DFT results

Q: What does hybrid DFT (HSE06) give for BN [F-43m]?
A: The net moment is 0.00 μB per atom.

Q: What does r²SCAN+rVV10 give for wilkmanite (trinickel tetraselenide) [C2/m]?
A: The net moment is 0.06 μB per atom.